Calculated properties

crystal & symmetry & functional & net spin moment [Bohr magnetons per atom] \\
\hline
Mn5CuBi3 & P6_3/mcm & DFT-PBE & 1.89 \\